Simulation summary

crystal, space group, system, functional, remark, result
single Ru atom on freestanding pristine monolayer 1H-TaS2, -, -, r2SCAN+rVV10 on rev-vdW-DF2 geometries, "this method missed its lab check; noisy, as this method makes the sheet falsely magnetic", "adsorption energy at the most stable site, relative to the isolated atom (positive = bound) 5.17 eV; saddle-point energy for passing through, measured from the free-atom limit -2.02 eV"
isolated Ni atom on substrate-free 1H-MoSe2 single layer with two side-by-side through-thickness Se divacancies, -, -, RPBE on r2SCAN+rVV10 geometries, the same calculation in r2SCAN+rVV10 missed its lab check, "adsorption energy at the most stable site, relative to the isolated atom (positive = bound) 3.75 eV; saddle-point energy for passing through, measured from the free-atom limit -3.33 eV; ΔE at the most stable site, relative to an adatom on the defect-free sheet -1.49 eV; ETS for penetration vs. adatom on the pristine sheet -1.07 eV"
"one Rh atom on free-standing pristine monolayer h-BN, at 2% biaxial tension", -, -, r2SCAN+rVV10, this method missed its lab check, "adsorption energy at the most stable site, relative to the isolated atom (positive = bound) 1.15 eV; saddle-point energy for passing through, measured from the free-atom limit 4.53 eV; lowest-energy-site energy with respect to bulk rhodium 4.64 eV; energy change on moving one Rh atom from the bulk to the transition state for crossing the sheet 10.31 eV"
one Pt atom on free-standing graphene with a trivacancy, -, -, HSE06+rVV10 on r2SCAN+rVV10 geometries, the same calculation in r2SCAN+rVV10 missed its lab check, "adsorption energy at the most stable site, relative to the isolated atom (positive = bound) 8.63 eV; ΔE at the most stable site, relative to an adatom on the defect-free sheet -7.03 eV"
"one Ti atom on free-standing monolayer 1H-MoSe2 with two Se vacancies, one in each face and as close as they can be", -, -, HSE06+rVV10 on r2SCAN+rVV10 geometries, the same calculation in r2SCAN+rVV10 missed its lab check, "adsorption energy at the most stable site, relative to the isolated atom (positive = bound) 4.74 eV; saddle-point energy for passing through, measured from the free-atom limit -2.46 eV; ΔE at the most stable site, relative to an adatom on the defect-free sheet -2.89 eV; ETS for penetration vs. adatom on the pristine sheet -0.60 eV"
Co (single atom) / free-standing pristine 1L GaSe, -, -, r2SCAN+rVV10, this method missed its lab check, "adsorption energy at the most stable site, relative to the isolated atom (positive = bound) 3.49 eV; saddle-point energy for passing through, measured from the free-atom limit -1.81 eV; lowest-energy-site energy with respect to bulk cobalt 1.40 eV; energy change on moving one Co atom from the bulk to the transition state for crossing the sheet 3.08 eV"
one Ru atom on a substrate-free InSe single layer with an isolated Se vacancy in the uppermost Se plane, -, -, rev-vdW-DF2 on r2SCAN+rVV10 geometries, the same calculation in r2SCAN+rVV10 missed its lab check, "adsorption energy at the most stable site, relative to the isolated atom (positive = bound) 6.49 eV; saddle-point energy for passing through, measured from the free-atom limit -2.21 eV; ΔE at the most stable site, relative to an adatom on the defect-free sheet -4.74 eV; ETS for penetration vs. adatom on the pristine sheet -0.46 eV"
one Ni atom on free-standing graphene with a Stone-Wales defect, -, -, r2SCAN+rVV10, this method missed its lab check, "adsorption energy at the most stable site, relative to the isolated atom (positive = bound) 1.61 eV; saddle-point energy for passing through, measured from the free-atom limit 1.28 eV; lowest-energy-site energy with respect to bulk nickel 3.24 eV; energy change on moving one Ni atom from the bulk to the transition state for crossing the sheet 6.13 eV; ΔE at the most stable site, relative to an adatom on the defect-free sheet -0.41 eV; ETS for penetration vs. adatom on the pristine sheet 2.47 eV"
Cu, "Fm-3m, cubic", "substitutional S-S pair on Cu sites, 108-site supercell, 3.12 Å apart, on lattice sites 2.53 Å apart, sharing no host neighbours", r²SCAN, "this method missed its lab check on indium's pairs in Cu and Ag; the interaction reaches far, so further shells and periodic images may matter", binding energy (positive for attraction) 0.376 eV
one Cu atom on free-standing monolayer InSe with one Se vacancy in the upper face, -, -, r2SCAN+rVV10, this method missed its lab check, "adsorption energy at the most stable site, relative to the isolated atom (positive = bound) 3.11 eV; saddle-point energy for passing through, measured from the free-atom limit -1.94 eV; lowest-energy-site energy with respect to bulk copper 1.03 eV; energy change on moving one Cu atom from the bulk to the transition state for crossing the sheet 2.19 eV; ΔE at the most stable site, relative to an adatom on the defect-free sheet -1.54 eV; ETS for penetration vs. adatom on the pristine sheet -0.37 eV"
isolated Ca atom on substrate-free 1H-MoS2 single layer with two side-by-side through-thickness S divacancies, -, -, rev-vdW-DF2 on r2SCAN+rVV10 geometries, the same calculation in r2SCAN+rVV10 missed its lab check; a lower state that displaces an atom of the sheet isn't counted, "adsorption energy at the most stable site, relative to the isolated atom (positive = bound) 3.85 eV; ΔE at the most stable site, relative to an adatom on the defect-free sheet -2.50 eV"
single Cr adatom on suspended single-layer 1H-MoS2 in which one vertical S pair is replaced by O, -, -, RPBE on r2SCAN+rVV10 geometries, the same calculation in r2SCAN+rVV10 missed its lab check, "adsorption energy at the most stable site, relative to the isolated atom (positive = bound) 0.94 eV; ΔE at the most stable site, relative to an adatom on the defect-free sheet -0.11 eV"
Ca adatom on free-standing graphene with a hexavacancy (one six-membered ring missing) whose 6 rim atoms are replaced by O, -, -, HSE06+rVV10 on r2SCAN+rVV10 geometries, the same calculation in r2SCAN+rVV10 missed its lab check, "adsorption energy at the most stable site, relative to the isolated atom (positive = bound) 1.65 eV; ΔE at the most stable site, relative to an adatom on the defect-free sheet -0.75 eV"
single Zn atom on freestanding pristine monolayer 1H-NbS2, -, -, rev-vdW-DF2, the same calculation in r2SCAN+rVV10 missed its lab check, "adsorption energy at the most stable site, relative to the isolated atom (positive = bound) 1.16 eV; saddle-point energy for passing through, measured from the free-atom limit 2.09 eV; lowest-energy-site energy with respect to bulk zinc -0.06 eV; energy change on moving one Zn atom from the bulk to the transition state for crossing the sheet 3.20 eV"
one strontium atom on free-standing monolayer 1H-MoS2 with a vacancy of one molybdenum and all its six sulfur neighbours, -, -, HSE06+rVV10 on r2SCAN+rVV10 geometries, the same calculation in r2SCAN+rVV10 missed its lab check; the empty opening is metastable, "adsorption energy at the most stable site, relative to the isolated atom (positive = bound) 5.50 eV; saddle-point energy for passing through, measured from the free-atom limit -4.41 eV; ΔE at the most stable site, relative to an adatom on the defect-free sheet -3.86 eV; ETS for penetration vs. adatom on the pristine sheet -2.77 eV"
one Sn atom on a substrate-free GaSe single layer with an isolated Se vacancy in the uppermost Se plane, -, -, r2SCAN+rVV10, this method missed its lab check; may not be converged, "adsorption energy at the most stable site, relative to the isolated atom (positive = bound) 3.21 eV; saddle-point energy for passing through, measured from the free-atom limit -0.43 eV; lowest-energy-site energy with respect to bulk tin 0.18 eV; energy change on moving one Sn atom from the bulk to the transition state for crossing the sheet 2.96 eV; ΔE at the most stable site, relative to an adatom on the defect-free sheet -2.37 eV; ETS for penetration vs. adatom on the pristine sheet 0.42 eV"
isolated Mn atom on free-standing monolayer octahedral (1T) PtSe2 with one Pt site vacant, -, -, HSE06+rVV10 on r2SCAN+rVV10 geometries, the same calculation in r2SCAN+rVV10 missed its lab check; may not be converged; the atom pulls one of the sheet's from its place; a much deeper state that heals the lattice may be missing, "adsorption energy at the most stable site, relative to the isolated atom (positive = bound) 6.89 eV; ΔE at the most stable site, relative to an adatom on the defect-free sheet -5.14 eV"
one Al atom adsorbed on 4% biaxially tensile-strained free-standing pristine monolayer h-BN, -, -, r2SCAN+rVV10, this method missed its lab check, "adsorption energy at the most stable site, relative to the isolated atom (positive = bound) 0.40 eV; saddle-point energy for passing through, measured from the free-atom limit 4.30 eV; lowest-energy-site energy with respect to bulk aluminum 3.34 eV; energy change on moving one Al atom from the bulk to the transition state for crossing the sheet 8.04 eV"
one Ga atom on free-standing graphene with a six-atom hole (one ring) whose 6 rim atoms are replaced by N, -, -, r2SCAN+rVV10, this method missed its lab check, "adsorption energy at the most stable site, relative to the isolated atom (positive = bound) 3.74 eV; saddle-point energy for passing through, measured from the free-atom limit -3.63 eV; lowest-energy-site energy with respect to bulk gallium -0.71 eV; energy change on moving one Ga atom from the bulk to the transition state for crossing the sheet -0.60 eV; ΔE at the most stable site, relative to an adatom on the defect-free sheet -2.76 eV; ETS for penetration vs. adatom on the pristine sheet -2.65 eV"
isolated Rh atom on unsupported graphene with a divacancy whose rim has 4 C sites occupied by O, -, -, HSE06+rVV10 on r2SCAN+rVV10 geometries, the same calculation in r2SCAN+rVV10 missed its lab check, "adsorption energy at the most stable site, relative to the isolated atom (positive = bound) 1.69 eV; saddle-point energy for passing through, measured from the free-atom limit 0.30 eV; ΔE at the most stable site, relative to an adatom on the defect-free sheet -0.42 eV; ETS for penetration vs. adatom on the pristine sheet 1.57 eV"
one Mg atom on substrate-free monolayer 1H-WSe2 with a W-centred vacancy including three of its first-shell Se atoms (cut from the top face), -, -, r2SCAN+rVV10, this method missed its lab check, "adsorption energy at the most stable site, relative to the isolated atom (positive = bound) 2.67 eV; saddle-point energy for passing through, measured from the free-atom limit -2.29 eV; lowest-energy-site energy with respect to bulk magnesium -0.86 eV; energy change on moving one Mg atom from the bulk to the transition state for crossing the sheet -0.48 eV; ΔE at the most stable site, relative to an adatom on the defect-free sheet -2.41 eV; ETS for penetration vs. adatom on the pristine sheet -2.03 eV"
isolated Na atom on substrate-free 1H-WSe2 single layer with two side-by-side through-thickness Se divacancies, -, -, HSE06+rVV10 on r2SCAN+rVV10 geometries, the same calculation in r2SCAN+rVV10 missed its lab check, "adsorption energy at the most stable site, relative to the isolated atom (positive = bound) 2.40 eV; saddle-point energy for passing through, measured from the free-atom limit -1.28 eV; ΔE at the most stable site, relative to an adatom on the defect-free sheet -1.67 eV; ETS for penetration vs. adatom on the pristine sheet -0.55 eV"
one Ti atom on substrate-free monolayer 1H-WSe2 with a W-centred vacancy including three of its first-shell Se atoms (cut from the top face), -, -, RPBE on r2SCAN+rVV10 geometries, the same calculation in r2SCAN+rVV10 missed its lab check, "adsorption energy at the most stable site, relative to the isolated atom (positive = bound) 6.39 eV; saddle-point energy for passing through, measured from the free-atom limit -6.37 eV; ΔE at the most stable site, relative to an adatom on the defect-free sheet -5.21 eV; ETS for penetration vs. adatom on the pristine sheet -5.19 eV"
one Cs atom on free-standing monolayer 1H-WS2 with one W vacancy, -, -, r2SCAN+rVV10, this method missed its lab check, "adsorption energy at the most stable site, relative to the isolated atom (positive = bound) 3.59 eV; saddle-point energy for passing through, measured from the free-atom limit 2.64 eV; lowest-energy-site energy with respect to bulk cesium -2.81 eV; energy change on moving one Cs atom from the bulk to the transition state for crossing the sheet 3.42 eV; ΔE at the most stable site, relative to an adatom on the defect-free sheet -1.90 eV; ETS for penetration vs. adatom on the pristine sheet 4.33 eV"